Calculations on Zr2NbN3 in Immm with PBEsol yield a density of states within about 0.2 eV of the Fermi energy of 0.347 states/eV per atom, a direction-averaged ωp of 7.765 eV and a ⟨ρλ⟩ (orientational average) of 7.193 10⁻¹⁶ Ω m². Calculations on tetragonal Ti₂O in P4₂/mnm with OFR2 yield a density of states within about 0.2 eV of the Fermi energy of 0.635 states/eV per atom. Calculations on tetragonal BaSr₂SnN in P4/mmm with HSE06 yield a density of states within about 0.2 eV of the Fermi energy of 0.871 states/eV per atom, a G_Hill of 24.95 GPa, an isotropic Young's modulus in the Voigt–Reuss–Hill (VRH) scheme of 61.67 GPa, an elastic stiffness constant C11 of 72.58 GPa, an elastic stiffness constant C12 of 33.94 GPa and an elastic stiffness constant C13 of 22.84 GPa. With r2SCAN, we obtain for ZrTiN2 in P4/mmm a density of states within about 0.2 eV of the Fermi energy of 0.420 states/eV per atom, an average band velocity magnitude at EF of 7.221 10⁵ m/s, a direction-averaged ωp of 7.754 eV, an intraband plasma energy for polarisation parallel to the basal plane of 7.735 eV, a ħω_p,c of 7.793 eV and a ⟨ρλ⟩ (orientational average) of 6.444 10⁻¹⁶ Ω m². Calculations on orthorhombic GeHf₃C₃Sn in Amm2 with HSE06 yield a density of states within about 0.2 eV of the Fermi energy of 0.290 states/eV per atom. With PBEsol, we obtain for MoCrN in P4/nmm a density of states within about 0.2 eV of the Fermi energy of 0.534 states/eV per atom, a G_Hill of 150.8 GPa, an isotropic Young's modulus in the Voigt–Reuss–Hill (VRH) scheme of 391.6 GPa, an elastic stiffness constant C11 of 556.9 GPa, an elastic stiffness constant C12 of 307.4 GPa and an elastic stiffness constant C13 of 159.9 GPa. Calculations on rhombohedral NiTe in R3̄m (uniaxial strain ε = +2% along [11̄00]) with r²SCAN+D3(BJ) yield a density of states within about 0.2 eV of the Fermi energy of 0.665 states/eV per atom, an average band velocity magnitude at EF of 5.137 10⁵ m/s, an energy relative to the unstrained structure of 1.895 meV/atom and a uniaxial stress (+ tensile, − compressive) of 1.434 GPa. Calculations on monoclinic Pt₂S₂SeTe in Pm (under +0.75% shear between [010] and [100]) with optB88-vdW yield a density of states within about 0.2 eV of the Fermi energy of 0.191 states/eV per atom, an energy relative to the unstrained structure of 0.102 meV/atom and a shearing stress (τ) of 0.202 GPa. Calculations on orthorhombic Ga₃SbNAs₃ in Amm2 with r2SCAN yield a density of states within about 0.2 eV of the Fermi energy of 0.327 states/eV per atom. Calculations on monoclinic LiSe₈ in C2/m with BEEF-vdW yield a density of states within about 0.2 eV of the Fermi energy of 0.334 states/eV per atom. With rev-vdW-DF2, we obtain for orthorhombic HfMoB₄ in Immm a density of states within about 0.2 eV of the Fermi energy of 0.265 states/eV per atom. With HSEsol, we obtain for tetragonal AuCu₂Zn in I4/mmm a density of states within about 0.2 eV of the Fermi energy of 0.225 states/eV per atom and an average band velocity magnitude at EF of 14.63 10⁵ m/s.